Crystal, Case, Method, Electron affinity χ [eV]
WRe2S6, 2D sheet, PBE, 4.29